Calculated properties

- wurtzite GaP, temperature: 300, mass of: P, mass: 74.9: Boltzmann equation in the hybrid HSE06, with P's mass set to 74.9 mean lattice thermal conductivity at 300 K by the Boltzmann equation in HSE06, with one element's mass changed 52.94 W/(m K), lattice thermal conductivity in its best direction at 300 K by the Boltzmann equation in HSE06, with one element's mass changed 53.73 W/(m K), lattice thermal conductivity in its worst direction at 300 K by the Boltzmann equation in HSE06, with one element's mass changed 51.35 W/(m K), ratio of the best direction's lattice thermal conductivity to the worst's at 300 K by the Boltzmann equation in HSE06, with one element's mass changed 1.05, mean lattice thermal conductivity with one isotope of each element at 300 K by the Boltzmann equation in HSE06, with one element's mass changed 54.69 W/(m K), mean width of the phonons, as a share of their frequency, at 300 K by the Boltzmann equation in HSE06, with one element's mass changed 0.33 %
- orthorhombic PtSiS (space group Pca2<sub>1</sub>), temperature: 300, mass of: Si, mass: 72.6: Boltzmann equation in the hybrid HSE06, with Si's mass set to 72.6 mean lattice thermal conductivity at 300 K by the Boltzmann equation in HSE06, with one element's mass changed 30.86 W/(m K), lattice thermal conductivity in its best direction at 300 K by the Boltzmann equation in HSE06, with one element's mass changed 36.47 W/(m K), lattice thermal conductivity in its worst direction at 300 K by the Boltzmann equation in HSE06, with one element's mass changed 23.68 W/(m K), ratio of the best direction's lattice thermal conductivity to the worst's at 300 K by the Boltzmann equation in HSE06, with one element's mass changed 1.54, mean lattice thermal conductivity with one isotope of each element at 300 K by the Boltzmann equation in HSE06, with one element's mass changed 31.64 W/(m K), mean width of the phonons, as a share of their frequency, at 300 K by the Boltzmann equation in HSE06, with one element's mass changed 0.25 %